When an O–O defect pair (O_i–O_i) in quartz (SiO2) (P3221, No. 154) (q = -1, S = 1/2, approximately C1 symmetry) is calculated with r²SCAN on HSE06 geometries, the sum of O atomic spin populations is 1.00 electrons and the sum of Si atomic spin populations is 0.00 electrons.

We ran ωB97M-V/C-PCM//B3LYP-D4 with no outer waters and a literature proton hydration energy on the aqueous ligand substitution [ZrCl3(OH)(H2O)2] + H⁺ + Cl⁻ → [ZrCl4(H2O)2] + H2O (remark: not checked against measurements, and ωB97M-V/SMD's mean absolute error on binding constants is 8.1 log units) and found that its log Keq at 25 °C is -4.5.

When Ta on the La site in hexagonal La2O3 (P-3m1, No. 164) is calculated with DFT-HSE06 (remark: spin-orbit coupling matters here, and is left out; less sure for a partly filled d or f shell; r2SCAN misplaces the host's 4f levels; a charge may not be stable; the host's gap may be too narrow), the E(2-/3-) - E_VBM is 4.78 eV, the E_CBM - E(2-/3-) is 0.50 eV, the E(3-/4-) - E_VBM is 4.88 eV and the E_CBM - E(3-/4-) is 0.39 eV.

We ran ωB97M-V//PBE0-D3(BJ) on the gas-phase reaction Zn(acac)2(OMe2) → Zn(acac)2 + Me2O (acac: acetylacetonato) (remark: not checked against measurements; a ligand is only loosely held) and found that its bond dissociation enthalpy at 298 K is 25.9 kJ mol⁻¹, its ΔGr at 298 K and 1 bar is -17 kJ mol⁻¹, its ΔGr at 500 K and 1 bar is -50 kJ mol⁻¹ and its ΔGr at 700 K and 1 bar is -82 kJ mol⁻¹.

We ran DFT-PBEsol on the band of the O-H stretch of OH bonded to two Zr (6 modes per cell) on hydroxylated m-ZrO2(-111) (4.5 μ-OH per nm²) (1.3 nm² supercell) (remark: not checked against measurements; rough, from few k-points) and found that its infrared band strength per cell, summed over the two in-plane axes is 140 km/mol.

We ran RPBE-D3(0) on r²SCAN+rVV10 geometries on one molecule of N2 on a freestanding graphene monolayer missing one six-membered ring, with one hydrogen atom on each of the 6 pore-edge atoms (remark: r2SCAN+rVV10 missed its lab check on the few such cases measured; partly strain, at r2SCAN+rVV10's lattice constant) and found that its transition-state energy ETS for crossing the membrane, relative to the free gas is 1.70 eV and its activation energy for permeation from the physisorbed state is 1.85 eV.

We ran r²SCAN ΔSCF on As on O's site in beta-Ga2O3 (C2/m) (charge +1, on the O site with 3 Ga at 1.84 to 1.94 Å, atom: O with 1 As at 1.94 Å and 3 Ga at 1.97 to 2.23 Å, 1.9 Å from the defect) (remark: such values missed their lab check) and found that its O 1s binding energy shift with respect to the corresponding site in the pristine bulk is 1.72 eV, its ΔEB(O 1s) relative to the perfect-crystal O site average is 1.84 eV, its initial-state contribution to the O 1s core-level shift relative to the same site in the perfect crystal is 2.30 eV and its final-state contribution to the O 1s core-level shift relative to the same site in the perfect crystal is -0.58 eV.

We ran rev-vdW-DF2//r²SCAN+rVV10 on the reaction N-H* + HfCp(NMe2)3 → N-Hf(C5H5)(NMe2)2* + HNMe2 (HfCp(NMe2)3 = (cyclopentadienyl)tris(dimethylamido)hafnium) at a full inhibitor layer of 1,2,4-triazole (bound by triazole + NH2* → C2H2N3* + NH3; 3.4 per nm²) on amorphous Si3N4 with 4.3×10¹⁴ cm⁻² NH2 and 4.3×10¹⁴ cm⁻² NH (1.16 nm² surface unit cell) (remark: not checked against measurements; an unconfirmed saddle; its edge-sharing tetrahedra may be unusually reactive; one patch of a glass that a learned potential made; the slab has a lower form) and found that its transition-state energy relative to the separated reactants is -0.06 eV, its transition-state energy relative to the adsorbed state is 0.68 eV and its ΔE‡ shift of the TS level by the inhibitor (inhibited − uninhibited, best site on each) is 0.24 eV.

We ran DFT-HSE06 on near-interface O vacancy in Al2O3/Ge(001) (interface 2 between the lower (001) face of Ge and amorphous Al2O3, 3.4 Å into the Al2O3, 3 Al nearest neighbours) (remark: one site in one model; one charge is only metastable; a nearby site is lower; a lower state of another sort isn't counted; includes a wider rearrangement of the stack; not converged with the cell's size; a lower structure may be missing; this method missed its lab check; includes rebonding) and found that its vertical charge transition level above the Ge VBM (charge +1 → +2) is -0.10 eV, its ionic relaxation energy in charge state +2 after a vertical transition from charge state +1 is 1.23 eV and its configuration coordinate displacement ΔQ for the +2/+1 transition is 4.6 amu^½ Å.

When a H–Fe defect pair (H_i–Fe_Ga) in GaN (charge 0, spin 2, about Cs symmetry, nucleus: Ga with 4 N at 1.92 to 1.96 Å, 3.4 Å from the atom with the most spin) is calculated with r²SCAN on HSE06 geometries, the e²qQ/h for ⁶⁹Ga is -5.21 MHz and the spin density integrated over the atom's Voronoi cell is 0.011 electrons.

We ran ωB97X-D3(BJ) on gaseous SnBr3I⁻ (doublet, anion of: tribromoiodotin) and found that its zero point energy (ZPE) is 0.064 eV, its lowest normal-mode frequency (harmonic) is 23 1/cm and its highest harmonic frequency ω_max is 233 1/cm.

When the surface dissociation step CH3CH(C)CH3* + * → CH3C(C)CH3* + H* on Al/Co-terminated CoAl(110) is calculated with rev-vdW-DF2, the stretched C-H bond length in the TS geometry (bond breaking) is 1.53 Å, the TS imaginary mode frequency with a frozen slab (absolute value) is 777 1/cm, the Bader charge on the adsorbate in the transition state (net) is -0.87 e and the ZPE difference between transition state and initial state is -0.16 eV.

We ran HSE06-D3(BJ)//r²SCAN+rVV10 on the reaction Ge2H6(g) → GeH3* + GeH3* (dissociative adsorption; GeH3 goes to the Si atom and GeH3 to the P atom) at the two atoms of one dimer (bare Si and bare P) on otherwise hydrogen-terminated Si(001) 2x1 surface (surface cell area 2.36 nm²) (remark: r2SCAN+rVV10 missed its lab check on barriers; its electronic state is in doubt) and found that its reverse activation energy is 1.14 eV.

When a surface Mo atom (bonded to 10 Mo, and to Cl of the adsorbate; 0.1 Å above the adsorbate-free surface's top heavy atom; one of 5 alike) beside the adsorbed product of the step TaCl5 → TaCl4* + Cl* on bare Mo(110) slab (adsorbed at an areal density of 0.89/nm²) is calculated with r²SCAN+rVV10 (remark: the product may have lower forms), the shortest Mo–Mo bond length is 2.63 Å, the upper end of the Mo–Mo bond-length range is 3.18 Å and the Mo–Cl bond length to the adsorbate is 2.74 Å.

When the H⁺ + SiHNH + 2e⁻ channel in electron ionization of gaseous SiH2=NH (parent molecule: silanimine) is calculated with CCSD(T)//ωB97X-D3(BJ) (remark: not checked against measurements), the thermochemical threshold at 0 K is 17.02 eV.

When the anatase phase of TiO2 ((112)-oriented film under +3% biaxial strain, space group C2/c) is calculated with DFT-PBEsol (remark: not checked against measurements), the strain energy E_strain relative to the zero-stress cell is 42.4 meV per formula unit and the avg. in-plane stress (tensile +, compressive −) is 6.6 GPa.

We ran binary-encounter-Bethe (BEB) theory on Hartree-Fock orbitals with an ωB97M-V threshold on gaseous GaH2(OEt) (name: ethoxodihydridogallium) (remark: not checked against measurements) and found that its ionization rate constant Kiz for Maxwellian electrons at Te = 2 eV is 2.4e-16 m³/s, its ionization rate constant Kiz for Maxwellian electrons at Te = 3 eV is 2e-15 m³/s, its ionization rate constant Kiz for Maxwellian electrons at Te = 5 eV is 1.3e-14 m³/s and its ionization rate constant Kiz for Maxwellian electrons at Te = 10 eV is 7.1e-14 m³/s.

We ran RPBE on a vacant O site near the interface of the HfO2/SiO2 stack on the (001) face of Si (2.6 Å into the amorphous SiO2 from interface 1, the upper (001) face of Si against SiO2, total charge 0, reaction: among the atoms of Si-Si + HF, a step that breaks F-H and forms Hf-O, O-Hf, Si-H and Si-F) (remark: one path at one site in one model; a more direct path may be much lower; the reactants have a lower arrangement; not checked against measurements) and found that its ETS − EIS is 0.66 eV.

When hydroxylated bixbyite In2O3(111), with 3.4 bridging OH per nm², after adsorbing 1.1 HCl per nm² (1.78 nm² cell) is calculated with r²SCAN+rVV10 (remark: a rebuilt layer, which a real surface needn't reach), the N_broken (back bonds, per cell) is 2.

We ran DD-RSH-CAM on Ta on the B site in zinc-blende BP and found that its maximum stable charge state is 2 e and its lower limit of the stable charge states is 0.00 e.

We ran DFT-HSE06 on P on the Al site in α-Al2O3 (M_tot = 1 μ_B at q = +1, M_tot = 0 μ_B at q = 0) (remark: one charge is never the lowest (negative U)) and found that its E(1+/0) - E_VBM is 4.38 eV and its E_CBM - E(1+/0) is 3.73 eV.

We ran PBE0-D3(BJ) on the gas-phase reaction Zr(NiPr2)4 → Zr(NiPr2)3 + NiPr2 and found that its Zr-N internuclear distance to the outgoing ligand in the undissociated reactant is 2.088 Å, its overall Wiberg-Mayer bond order between the leaving ligand and the rest of the complex is 0.91, its k_rel (relaxed force constant) of the bond undergoing dissociation is 245 N/m, its total Bader charge of the departing ligand in the reactant complex is -0.61 e and its unrelaxed electronic dissociation energy is 401 kJ mol⁻¹.

When an unsupported 12-cation-layer (001) slab cleaved from ferroelectric o-HfO2 (Pca21) (polar axis along c, 2 H2O adsorbed on each surface and 1 H⁺ transferred from the positive to the negative surface per 26 Å² cell) is calculated with r²SCAN+rVV10 (remark: not checked against measurements), the CN_eff (cation layer 1 from the polarization's positive face) is 6.8, the CN_eff (cation layer 2 from the polarization's positive face) is 6.8, the CN_eff (cation layer 3 from the polarization's positive face) is 6.8, the CN_eff (cation layer 4 from the polarization's positive face) is 6.8, the CN_eff (cation layer 5 from the polarization's positive face) is 6.8 and the CN_eff (cation layer 6 from the polarization's positive face) is 6.8.

We ran r²SCAN+SOC on MoZrGe (Pnma, No. 62) (r2SCAN-optimized geometry with lattice parameters b < a < c) and found that its ρ₀λ product along a (constant mean free path approximation) is 19.4 ×10⁻¹⁶ Ω m², its ρ₀λ product along b (constant mean free path approximation) is 30.7 ×10⁻¹⁶ Ω m², its (ρ₀λ)_c, constant mean free path is 22.3 ×10⁻¹⁶ Ω m² and its ρλ product (constant mean free path, from the direction-averaged conductivity) is 23.3 ×10⁻¹⁶ Ω m².

We ran optB88-vdW//r²SCAN+rVV10 on isopropoxodimethylaluminium adsorbed on bare W(110) (1.13 nm² cell) (remark: not checked against measurements) and found that its molecular ΔE_ads (negative for binding) is -2.58 eV.

We ran r²SCAN+rVV10 on the reaction MoOF4 → MoOF3* + F* on a-Ta2O5 (4.7 OH/nm²) (1.27 nm² surface unit cell) (remark: this method missed its lab check on barriers; one patch of a glass that a learned potential made; the slab has a lower form) and found that its transition-state energy relative to the separated reactants is -1.30 eV.

We ran PBEsol on HSE06 geometries on the B self-interstitial in c-BN (charge 0, spin 1/2, about C2v symmetry, nucleus: B with 4 N at 1.43 to 1.60 Å, 1.43 Å from the atom with the most spin, mean of 2 alike) and found that its ¹¹B Fermi contact term A_iso is -8.82 MHz, its ¹¹B anisotropic hyperfine constant b (A∥ = a + 2b) is 2.25 MHz, its ¹¹B quadrupolar coupling constant CQ is 0.68 MHz and its spin density integrated over the atom's Voronoi cell is 0.000 electrons.

When an interstitial N atom in 4H-SiC (P63mc, No. 186) (ground-state configuration in each charge state) is calculated with DFT-r2SCAN (remark: not checked against measurements), the E(1+/0) - E_VBM is 0.49 eV, the pressure derivative of the (+1/0) level position above the valence-band maximum is 6 meV/GPa and the d(EC − ET)/dp, +1/0 level is -3 meV/GPa.

We ran RPBE//rev-vdW-DF2 on decomposition of adsorbed Al(CH3)2Cl to adsorbed Al(CH3)Cl and adsorbed CH3 on the Cu(111) surface (remark: this method puts whole depositions too far uphill) and found that its ΔEr (each adsorbed species calculated separately) is 0.35 eV.

We ran PW6B95-D3(BJ)//ωB97X-D3(BJ) on the gas-phase ligand exchange Ir(acac)(CO)2 + Al(CH3)2Cl → IrCl(CO)2 + Al(acac)(CH3)2 (acac: acetylacetonate) (remark: not checked against measurements) and found that its 298 K enthalpy of the transition structure for elementary step 1 of 2 on the singlet PES relative to infinitely separated reactants is -45.7 kJ mol⁻¹.

We ran B3LYP-D4/C-PCM with no outer waters on the dication [In(C2H8N2)(OH)(H2O)3]²⁺ in water (octahedral, singlet, ligand bound by 2 amine N; ligand, in any protonation state: ethylenediamine) and found that its highest normal-mode frequency (harmonic) is 3810 1/cm.

We ran DFT-r2SCAN on V on Ti's site at the top of the slip by 1/3[-12-10] on (10-10) in Ti (P63/mmc) (remark: not checked against measurements; an electronic state is unsure; this method probably overstates the magnetism) and found that its segregation energy at the site closest to the fault plane (negative = bound) is -0.317 eV.